Computed values

Compound	System	Functional	Remark	Result
the reaction Al(acac)Cl2* → Al(acac)Cl* + Cl* on Al/Sc-terminated Al3Sc(111)	acac: acetylacetonate	optB88-vdW//rev-vdW-DF2	this method puts whole depositions too far uphill	reaction energy for separately adsorbed reactants and products 0.30 eV
bare germanium (001) wafer surface, 2×1 reconstructed	reaction Al (second layer) + Ge (top layer) → Al (top layer) + Ge (second layer) (direct exchange between the top two layers; the two bonded atoms swap places directly, with no adatom or vacancy to help), cell cross-section 2.56 nm² parallel to the surface	RPBE//r2SCAN+rVV10	not checked against measurements; its electronic state is in doubt	activation barrier 0.79 eV; reverse reaction barrier 1.11 eV